Calculated properties

DFT-HSE06 gives the (100) surface of tetragonal magnesium sulfate in I4̄ (13.1 Å thick layer) a nearest-neighbor distance averaged over all atoms of 1.535 Å, a slab thickness between the outermost nuclei of 11.97 Å and a closest atom–atom distance of 1.410 Å.

DFT-r2SCAN predicts that the (100) surface of tetragonal SnAg₃La₄ in I4/mmm (8.1 Å thick layer) has a nearest-neighbor distance averaged over all atoms of 3.221 Å, a slab thickness between the outermost nuclei of 5.720 Å and a closest atom–atom distance of 3.103 Å.

DFT-r2SCAN gives the (010) surface of monoclinic Y₆BSe₃S₂ in C2/m (11.7 Å thick layer) a nearest-neighbor distance averaged over all atoms of 2.671 Å, a slab thickness between the outermost nuclei of 10.18 Å and a closest atom–atom distance of 2.466 Å.

DFT-r2SCAN gives the (100) surface of TaNbSn in I4mm (12.3 Å film) a nearest-neighbor distance averaged over all atoms of 2.821 Å, a slab thickness between the outermost nuclei of 10.97 Å and a closest atom–atom distance of 2.682 Å.

DFT-r2SCAN gives the (110) surface of NbCr in Pm-3m (6.5 Å film) a nearest-neighbor distance averaged over all atoms of 2.644 Å, a slab thickness between the outermost nuclei of 4.503 Å and a closest atom–atom distance of 2.613 Å.

DFT-r2SCAN gives the (110) surface of Heusler InNi₂Zr in Fm3̄m (6.6 Å thick layer) a nearest-neighbor distance averaged over all atoms of 2.616 Å, a slab thickness between the outermost nuclei of 4.546 Å and a closest atom–atom distance of 2.566 Å.

DFT-PBEsol gives a slab cut parallel to the (001) plane of NiIr₂ (~12 Å slab cut parallel to {110} of the cubic parent structure, with Cu occupying the outermost Ir sites) a nearest-neighbor distance averaged over all atoms of 2.522 Å, a z_max − z_min of the atomic positions of 10.08 Å and a minimum distance d_min from a substitution site to any atom in the rest of the slab of 2.455 Å.

DFT-r2SCAN predicts that the (110) surface of orthorhombic NiRu₄ in Immm (8.6 Å thick layer) has a nearest-neighbor distance averaged over all atoms of 2.552 Å, a slab thickness between the outermost nuclei of 6.373 Å and a closest atom–atom distance of 2.540 Å.

DFT-r2SCAN gives the (001) surface of tetragonal Au₄La in I4/mmm (7.2 Å thick layer) a nearest-neighbor distance averaged over all atoms of 2.777 Å, a slab thickness between the outermost nuclei of 4.829 Å and a closest atom–atom distance of 2.692 Å.

DFT-r2SCAN predicts that the (001) surface of tetragonal Al₈In in I4/mmm (8.0 Å thick layer) has a nearest-neighbor distance averaged over all atoms of 2.828 Å, a slab thickness between the outermost nuclei of 6.779 Å and a closest atom–atom distance of 2.806 Å.

DFT-HSE06 gives the (100) surface of orthorhombic Al₂In₃Sb₅ in Imm2 (6.8 Å thick layer) a nearest-neighbor distance averaged over all atoms of 2.721 Å, a slab thickness between the outermost nuclei of 5.153 Å and a closest atom–atom distance of 2.644 Å.

DFT-PBEsol predicts that the (101̄1) surface of rhombohedral Fe₃Ge₂ in R3̄m (12.5 Å thick layer) has a nearest-neighbor distance averaged over all atoms of 2.412 Å, a slab thickness between the outermost nuclei of 11.66 Å and a closest atom–atom distance of 2.348 Å.

DFT-HSE06 predicts that the (100) surface of GaAl4PSb4 in Imm2 (4.3 Å film) has a nearest-neighbor distance averaged over all atoms of 2.490 Å, a slab thickness between the outermost nuclei of 3.049 Å and a closest atom–atom distance of 2.295 Å.

DFT-r2SCAN predicts that the (100) surface of tetragonal Ni₄Pd₃Co in I4/mmm (7.4 Å thick layer) has a nearest-neighbor distance averaged over all atoms of 2.457 Å, a slab thickness between the outermost nuclei of 5.946 Å and a closest atom–atom distance of 2.377 Å.

r²SCAN+rVV10 predicts that a 2D sheet of monoclinic MnTi₂Te₆ in C2/m (number of layers: 1) has a nearest-neighbor distance averaged over all atoms of 2.729 Å, a z_max − z_min of the atomic positions of 3.490 Å, a unit cell dimension a of 3.784 Å and a length of lattice vector b of 19.57 Å.

DFT-r2SCAN gives the (100) surface of AuIn8 in I4/mmm (14.7 Å film) a nearest-neighbor distance averaged over all atoms of 3.094 Å, a slab thickness between the outermost nuclei of 12.94 Å and a closest atom–atom distance of 2.946 Å.